DFT-PBEsol run on Nb2V3Ge (space group R-3m) finished: shear modulus μ = 82 GPa, Young's modulus = 215 GPa